Calculated properties

Calculations on orthorhombic PbHg₃Se₃Te (No. 25) with AM05 (remark: doubtful: it includes the strain energy of another functional's geometry) yield a ΔH_f of -0.24 eV per atom.
With r2SCAN+rVV10, we obtain for monoclinic SrTaO₂ (No. 12) (remark: doubtful: it includes the strain energy of another functional's geometry) a ΔH_f of -2.05 eV per atom.
With DFT (PBEsol), we obtain for monoclinic Sr₄Hf₃TiO₁₁ (No. 6) a ΔH_f of -3.21 eV per atom.
With DFT (PBEsol), we obtain for Hf3Ti3GeSi2 (P-62m) a ΔH_f of -0.78 eV per atom.
With rev-vdW-DF2, we obtain for trigonal W₂SnS₆ (No. 156) a ΔH_f of -0.62 eV per atom.
With optB88-vdW, we obtain for orthorhombic Hf₃PN (No. 63) (remark: doubtful: it includes the strain energy of another functional's geometry) a ΔH_f of -1.43 eV per atom.
With SCAN, we obtain for tetragonal Ir₄ZnGa₃ (No. 123) a ΔH_f of -0.40 eV per atom.
Calculations on tetragonal La₃Mn₂O₇ (No. 139) with DFT (PBEsol) (remark: doubtful) yield a ΔH_f of -2.76 eV per atom.
With HSE06+D3(BJ), we obtain for rhombohedral Po₃As₂ (No. 166) (remark: doubtful: it includes the strain energy of another functional's geometry) a ΔH_f of 0.09 eV per atom.
With OFR2, we obtain for monoclinic PbHgTe₂ (No. 5) (remark: doubtful: it includes the strain energy of another functional's geometry) a ΔH_f of -0.23 eV per atom.
With mBEEF, we obtain for tetragonal YCr₂Si₂ (No. 139) (remark: doubtful: it includes the strain energy of another functional's geometry) a ΔH_f of -0.51 eV per atom.
With HSE06+D3(BJ), we obtain for Hf3SeTe5 (P3m1) (remark: doubtful: it includes the strain energy of another functional's geometry) a ΔH_f of -1.05 eV per atom.
Calculations on monoclinic HfSnS₄ (No. 10) with PET-MAD-S 1.6 (machine-learned potential) (remark: doubtful: it includes the strain energy of another functional's geometry) yield a ΔH_f of -1.14 eV per atom.
With MACE-MPA-0 (machine-learned potential), we obtain for tetragonal LiCu₂SbSe₄ (No. 121) a ΔH_f of -0.39 eV per atom.
With HSE06 hybrid DFT, we obtain for orthorhombic Co₆Pd₂Sn₃Sb (No. 25) (remark: doubtful) a ΔH_f of -0.11 eV per atom.
With rVV10, we obtain for monoclinic HfWSe₄ (No. 10) a ΔH_f of -0.68 eV per atom.
With r2SCAN meta-GGA, we obtain for tetragonal Ag₂AlGaS₄ (No. 121) a ΔH_f of -0.74 eV per atom.
With optB86b-vdW, we obtain for PdAuAg2In6 (P2) (remark: doubtful: it includes the strain energy of another functional's geometry) a ΔH_f of -0.07 eV per atom.
Calculations on hexagonal Al₃O (No. 182) with SCAN (remark: doubtful: it includes the strain energy of another functional's geometry) yield a ΔH_f of -0.65 eV per atom.
Calculations on CoAu3Al4 (P-3m1) with RPA@r2SCAN yield a ΔH_f of -0.24 eV per atom.
Calculations on monoclinic C₇H₃F₂N (No. 11) with DFT-LDA (remark: doubtful: it includes the strain energy of another functional's geometry) yield a ΔH_f of -0.26 eV per atom.
Calculations on tetragonal Ge₂Mg₃ZnO₆ (No. 99) with SevenNet-0 (machine-learned potential) (remark: doubtful: it includes the strain energy of another functional's geometry) yield a ΔH_f of -1.65 eV per atom.
Calculations on cubic Li₂PtCl₆ (No. 225) with SevenNet-0+D3(BJ) (machine-learned potential) yield a ΔH_f of -1.05 eV per atom.
With WC, we obtain for rhombohedral MnCoF₆ (No. 148) (remark: doubtful: it includes the strain energy of another functional's geometry) a ΔH_f of -2.20 eV per atom.